Formula; Space group; System; Functional; Remark; Distance between the Cu-Cu neighbours that the load stretches most (at 25% tensile strain) [Å]; Distance between the Cu-Cu neighbours that the load stretches most (at 25.6% tensile strain) [Å]; Distance between the Cu-Cu neighbours that the load stretches most (at 26.2% tensile strain) [Å]; Distance between the Cu-Cu neighbours that the load stretches most (at 27.5% tensile strain) [Å]; Distance between the Cu-Cu neighbours that the load stretches most (at 30% tensile strain) [Å]; Distance between the Cu-Cu neighbours that the load stretches most (at 32.5% tensile strain) [Å]
Cu; Fm-3m, #225; under uniaxial tension along [100], all other stress components relaxed; r2SCAN; past the first instability in r2SCAN; 2.799; 2.807; 2.816; 2.833; 2.867; 2.901